DFT results

We ran r2SCAN+rVV10 on Li8Hg3S6 [C2] and found that its volume is 18.3 Å³ per atom.

We ran r2SCAN+rVV10 with independent particles and HSE06's gap, at long wavelengths on vacancy-ordered double perovskite Rb2HfBr6 (gap: HSE06, wavelength: 589, thickness: 500) and found that its long-wave refractive index by independent particles is 1.88 and its long-wave birefringence by independent particles is 0.000.

We ran r2SCAN+rVV10 on VOBr2 [Immm] and found that its formation energy is -1.61 eV per atom.

When Al5C3N [P63/mmc] is calculated with r2SCAN, the formation energy is -0.49 eV per atom.

We ran PBE on Cr3Te2Se2 [C2/m] and found that its formation energy is -0.34 eV per atom.

We ran r2SCAN on La2AlMoO6 [P21/c] and found that its density is 6.79 g/cm³ and its cohesive energy is 6.56 eV/atom.

When Mn2O(AsO4) [C2/c] is calculated with r2SCAN+U (remark: the magnetic order is undecided), the largest atomic moment is 4.21 μB, the magnetisation is 0.12 T and the lead of parallel spins over the best other order is -17 meV per magnetic atom.

When CdAl2SeS3 [P1] is calculated with r2SCAN, the electronic permittivity by r2SCAN is 4.86.

We ran r2SCAN on BaCaFe4O8 [P-31m] and found that its density is 4.54 g/cm³, its energy above competing phases is -41 meV/atom and its cohesive energy is 5.45 eV/atom.

We ran PBEsol+DMFT at 600 K on KLiMnO2 [C2/m] and found that its magnetic ions' share of the states at the poorer edge of the gap by DMFT, taken as 0 if there is no gap or a wide band sets it is 0.0 %.

When CoNb2O6 [C2/c] is calculated with r2SCAN+U (remark: the magnetic order is undecided), the largest atomic moment is 2.61 μB, the magnetisation is 0.33 T and the lead of parallel spins over the best other order is 0.0 meV per magnetic atom.

When Na2O [P4/nmm] is calculated with r2SCAN, the net magnetic moment is 0.00 μB per atom.

When La3SnS3 [C2] is calculated with r2SCAN+rVV10, the density is 5.77 g/cm³, the energy above competing phases is 78 meV/atom and the cohesive energy is 5.68 eV/atom.

We ran r2SCAN+U on MgNi3O4 [Pm-3m] and found that its calculated least direct gap is 3.99 eV.

When La3Zr2TaF22 [I4/mmm] is calculated with a learned potential, on a structure that the potential relaxed and DFT didn't, the volume by a learned potential, on a structure that it relaxed and DFT didn't is 19.95 Å³ per atom, the formation energy by a learned potential, on a structure that it relaxed and DFT didn't is -3.950 eV per atom and the energy above rivals by a learned potential, on a structure that it relaxed and DFT didn't is 114 meV per atom.

When Ca2MnTiN4 [R-3m] (transition: Curie) is calculated with r2SCAN fit to orders, the Curie-Weiss temperature by the fit to orders is 19 K.

When TlHg2SbTe4 [P-3m1] is calculated with HSE06, the calculated band gap is 0.52 eV.

When MgCu2-type BaPt2 is calculated with PBE, the volume is 21.6 Å³ per atom.

When RbSnClF2 [Cmc21] is calculated with HSE06, the formation energy is -2.21 eV per atom.

We ran r2SCAN on Cs2Zn2(SO4)3 [P1] and found that its volume is 18.8 Å³ per atom.

We ran r2SCAN on VMn3Rh4 [Im-3m] and found that its calculated band gap is 0.00 eV.

We ran r2SCAN+rVV10 on Li6PdBr8 [I4/mmm] (no spin) and found that its density is 4.07 g/cm³ and its cohesive energy is 3.18 eV/atom.

We ran r2SCAN on NaLuO2 [I41/amd] and found that its density is 7.52 g/cm³, its energy above competing phases is 15 meV/atom and its cohesive energy is 5.82 eV/atom.

We ran r2SCAN on KCdI3 [Pnma] and found that its density is 4.58 g/cm³, its energy above competing phases is 31 meV/atom and its cohesive energy is 2.23 eV/atom.

When ThSiTe [I4/mmm] is calculated with r2SCAN+rVV10, the volume is 26.6 Å³ per atom.

We ran r2SCAN+U+rVV10 on CaMnInO4 [Imma] and found that its formation energy is -2.31 eV per atom.

When NaLi5O3 [Amm2] is calculated with r2SCAN, the volume is 8.8 Å³ per atom.

When ZrOSe [P4/nmm] is calculated with r2SCAN+D4, the formation energy is -2.65 eV per atom.

We ran r2SCAN+rVV10 on Sb2C4O3 [P-3] and found that its net magnetic moment is 0.00 μB per atom.

We ran HSE06 on TlLu2Cl7 [R3] and found that its calculated least direct gap is 5.83 eV, its density is 4.53 g/cm³ and its energy above competing phases is 40 meV/atom.

We ran r2SCAN on V4NiP [P4/mcc] and found that its density is 6.49 g/cm³, its energy above competing phases is 154 meV/atom, its cohesive energy is 4.86 eV/atom and its states at Fermi level is 0.73 per eV per atom.

We ran r2SCAN on LaGa2Al2 [I4/mmm] and found that its volume is 20.3 Å³ per atom.